TS of the silylation PtCl2(CO)2(g) + Si2Cl6(g) → Pt(SiCl3)Cl(CO)2(g) + SiCl4(g), singlet path by ωB97X-D3(BJ) → distance between the Pt and Cl atoms of the bond being broken 2.49 Å, MBO of the breaking Pt–Cl bond 0.38, breaking Si–Si bond length 2.59 Å, Mayer bond-order index for the dissociating Si-Si bond 0.69, r_Pt–Si (forming bond) 2.71 Å, Mayer bond order of the incipient Pt···Si bond 0.19